We ran evGW0@r2SCAN on Be3 Hg2 Se3 Te2 (Cm) and found that its computed band gap is 1.5 eV.
When MgHg7S4Se4 (P3m1) is calculated with HSE06, the computed band gap is 0.2 eV.
We ran r²SCAN on As1 Cs1 Na2 (R-3m) and found that its me* is 0.14 mₑ.
When Ga1 In1 Se3 Te1 Zn1 (P1) (ε_[100] = -1.2%, uniaxial) is calculated with HSE06, the computed band gap is 1.9 eV.